Simulation summary

According to N12, InKO₂ [P6₃/mmc] has a G_VRH of 49.37 GPa, a Hill-averaged Young's modulus of 126.4 GPa, a C11 of 190.2 GPa, a C12 of 73.44 GPa and a C13 of 43.52 GPa.

At the HSE level, CaHNSr [R3m] shows a lattice parameter a of 3.683 Å, a c of 18.32 Å, a mass density of 3.304 g/cm^3 and an average nearest-neighbor distance of 2.538 Å.

At the SevenNet-0+D3(BJ) (machine-learned potential) level, Na2La2SSe3 [P3m1] (remark: without LO-TO splitting) shows a highest Γ-point phonon frequency of 226 cm⁻¹.

According to r²SCAN, InIr₅ [P6̄2m] has an average DOS within approximately ±0.2 eV of the Fermi level of 0.843 states/eV per atom, an orientationally averaged unscreened plasma frequency of 3.907 eV, a free-carrier plasma energy in the ab plane of 3.585 eV, an ωp ∥ c of 4.482 eV, a product of resistivity and electron mean free path, averaged over directions of 12.31 10⁻¹⁶ Ω m² and a resistivity–mean free path product in the basal plane of 13.87 10⁻¹⁶ Ω m².

At the PET-OMAD-S (machine-learned potential) level, CGe₃PbSi₂Sn [Cm] shows a formation enthalpy of 0.35 eV/atom.

At the r²SCAN level, LaRhSn₃ [I4mm] shows a V/N of 25.1 Å^3/atom.

According to GGA-PBEsol, AlC₂CsO₆ [R3̄] (remark: doubtful) has a hole effective mass mh* harmonically averaged over directions of 3.890 m0.

At the GGA-PBEsol level, double perovskite Cs₂F₆InK shows a minimum optical phonon frequency ω_min at the Γ point (imaginary modes negative) of -37.82 cm⁻¹.

According to PET-OMat-S+D3(BJ) (machine-learned potential), tellurium dioxide [Fdd2] (+4.5% shear strain between [100] and [010]) (remark: doubtful: it relaxed to a cell whose proportions differ from the given one's by over 8%) has a strain energy per atom of 10.38 meV/atom and a shear component of the stress tensor of 4.775 GPa.

At the HISS level, Ga₃NO₃ [R3̄m] (on the lattice of Al3NO3) shows a computed direct band gap of 5.343 eV.

At the r²SCAN level, Nb₂S₈SnTi [P1̄] (-1.5% uniaxial strain along [001]) shows an average DOS within approximately ±0.4 eV of the Fermi level of 0.425 states/eV per atom.

At the r2SCAN+SOC level, LaSTeTl [R3m] shows a computed band gap of 1.62 eV.

At the GGA-PBEsol level, M'-YTaO4 [P2/c] (-0.5% biaxial strain in the (010) plane) (remark: without LO-TO splitting) shows a highest Γ-point phonon frequency of 806 cm⁻¹. Measurements on unstrained YTaO4 (M' (modified monoclinic), P2/c) find a highest zone-centre phonon of 818 cm⁻¹ (powder, Raman-active modes only, Raman spectroscopy).

At the HSE level, FeW₅ [P4/mmm] shows a total magnetic moment per atom of 0.43 μB/atom.

According to PET-OMat-S (machine-learned potential), AsB₃In₂P₄ [R3m] (remark: without LO-TO splitting) has a highest Γ-point phonon frequency of 774 cm⁻¹.

According to HSE, SrCuP [P63/mmc] (remark: doubtful) has a computed direct band gap of 1.226 eV.